Computed values

reaction SiH3CH3* → CH3* + SiH3* on Ru/Si-terminated CsCl-type RuSi(110) precovered with 13.4 O per nm², 0.97 nm² cell by RPBE//rev-vdW-DF2 (remark: the surface itself rearranges; the layer rearranges into a lower form than its reference; it may split as it lands; the layer has a lower arrangement that the search missed; counts from the reactant's rearranged layer; the top may be too high, as its layer is in a higher form than the reactant's; may include a further rebuilding of the surface; the reactant is unbound in this method, so this means little) => reaction barrier measured from the adsorbed reactant 4.64 eV
low-density amorphous InGaZnO4 (mass density 5.53 g/cm³) containing an O_i defect, at a site where it rests at charge 0 as a peroxide ion, with O bonded to Zn at 1.89 Å, In at 2.10 Å, and O bonded to Ga at 1.88 Å, Zn at 2.13 Å, Fermi level at the conduction band minimum, against ½O2 by HISS (remark: a learned potential made the glass; not checked against measurements, and a related check on crystals missed; a single hole may be bound too weakly; one site in one model) => defect formation energy, q = -1 -0.07 eV
trigonal Ni2Al3 (P-3m1, No. 164), isolated 1 nm thick (11-20) slab, 5 atomic layers by RPBE on rescaled r²SCAN geometries => Fermi-level DOS per atom 0.417 states/(eV atom)
amorphous In-Ga-Zn oxide (In:Ga:Zn = 3:2:1), nearest metal to an H on metal at an O vacancy holding two H (charge +2) by HSE06 on r²SCAN geometries (remark: such values missed their lab check; a learned potential made the glass) => mean absolute ⁷¹Ga quadrupolar coupling constant C_Q over 4 sites where that atom is Ga 22.7 MHz, smallest magnitude of the ⁷¹Ga quadrupole coupling constant C_Q over 4 sites where the metal is Ga 17.1 MHz, absolute ⁷¹Ga C_Q (highest of 4 sites where that metal is Ga) 34.1 MHz, 1σ spread in the absolute ⁷¹Ga quadrupole coupling constant C_Q across 4 sites where the atom is Ga 7.7 MHz
tetragonal niobium trialuminide (I4/mmm, No. 139), vacancy-assisted Be migration, on Al's site, paired with a vacancy of Al by optB86b-vdW on r²SCAN geometries (remark: not checked against measurements; activation energies built on it missed their lab check) => in-plane migration barrier, (001) plane 1.12 eV, upper bound on the barrier to 3D long-range migration, Em 1.12 eV, highest saddle-point energy for solute jumps, relative to the most stable solute–vacancy pair 1.12 eV
aqueous cleavage of the Ge-H bond of Ge(GeH3)3-H (a cluster model of germanium) by acid hydrolysis with H3O⁺, 3 further explicit waters, etchant at 1 mol/L, direct path with no adduct by ωB97M-V/SMD//B3LYP-D4 (remark: this method missed its lab check; the change with temperature is unreliable; ωB97M-V's barriers for Ge and SiGe are far above those from measured etch rates) => maximum Gibbs energy rise from the reactants or any minimum to a later transition state at 80 °C 153.3 kJ mol⁻¹, log10(k_Eyring/s⁻¹) per bond at 80 °C with 1 mol/L etchant -9.8, maximum Gibbs energy rise from the reactants or any minimum to a later transition state at 160 °C 167.7 kJ mol⁻¹, log10(k_Eyring/s⁻¹) per bond at 160 °C with 1 mol/L etchant -7.3
SiHCl3* → SiCl3* + H* on Cl-precovered, Si-terminated tetragonal MoSi2(112) (8.1 Cl/nm²), 1.24 nm² cell by harmonic transition-state theory on r²SCAN+rVV10//rev-vdW-DF2 (remark: the same calculation in rev-vdW-DF2 missed its lab check on clean surfaces' barriers; the layer has a lower arrangement that the search missed; the surface itself rearranges; the layer rearranges into a higher form than its reference, and a lower one may exist; may include a further rebuilding of the surface; may be too fast, as any rise to the separated fragments isn't counted) => log10 of the reactive sticking coefficient at 300 °C, neglecting site blocking by the layer -21.9
4H-SiC (P63mc), Al on Si's site next to Al on Si's site, in its lowest form at each charge by DD-r²SCAN (remark: the pair may not be bound; its two charges lie on unlike sites or axes; not checked against measurements) => transition level ε(−2/−1) measured from the VBM 1.02 eV, pressure dependence of the (-1/-2) level above EV, d(ET − EV)/dP 3 meV/GPa, pressure coefficient of the (-1/-2) transition level relative to the conduction band, as depth below the CBM 0 meV/GPa